Task: estimate the B2GP-PLYP-D3(BJ)//ωB97X-D3(BJ) result for the gas-phase dissociative electron attachment e⁻ + Si(nPr)F2 → Si(nPr)F + F⁻ (remark: not checked against measurements).
Answer: thermochemical threshold energy at 0 K 1.86 eV

Q: What does PBE0-D3(BJ)//ωB97X-D3(BJ) give for the dissociative attachment of a free electron to FCO (gas phase, products CF⁻ and O) (remark: not checked against measurements)?
A: The thermochemical threshold energy at 0 K is 6.40 eV.

Task: estimate the CCSD(T)//ωB97X-D3(BJ) result for the gas-phase ion-pair dissociation e⁻ + SnH3(NH2) → SnH2(NH2)⁺ + H⁻ + e⁻ (remark: not checked against measurements).
Answer: thermochemical threshold energy at 0 K 9.30 eV

Task: estimate the B2GP-PLYP-D3(BJ)//ωB97X-D3(BJ) result for the gas-phase ion-pair formation e⁻ + SiEt(NMe2)2 → Si(NMe2)2⁺ + C2H5⁻ + e⁻ (remark: not checked against measurements).
Answer: thermochemical threshold energy at 0 K 9.27 eV

Task: estimate the r²SCAN-D4//ωB97X-D3(BJ) result for the gas-phase dissociative electron attachment e⁻ + Ga(O)Me → GaO⁻ + CH3 (remark: not checked against measurements).
Answer: thermochemical threshold energy at 0 K 0.29 eV

Q: What does CCSD(T)//ωB97X-D3(BJ) give for the gas-phase dissociative ionization e⁻ + SiMe2(NMe2)2 → SiMe2(NMe2)⁺ + NMe2 + 2 e⁻ (remark: not checked against measurements)?
A: The thermochemical threshold energy at 0 K is 9.59 eV.

Q: What does r²SCAN-D4//ωB97X-D3(BJ) give for the gas-phase ion-pair formation e⁻ + GeH(SiH3) → Ge(SiH3)⁺ + H⁻ + e⁻ (remark: not checked against measurements)?
A: The thermochemical threshold energy at 0 K is 9.84 eV.

Task: estimate the ωB97M-V//ωB97X-D3(BJ) result for the gas-phase dissociative ionization e⁻ + NH2Br → NH2 + Br⁺ + 2 e⁻ (remark: not checked against measurements).
Answer: thermochemical threshold energy at 0 K 13.81 eV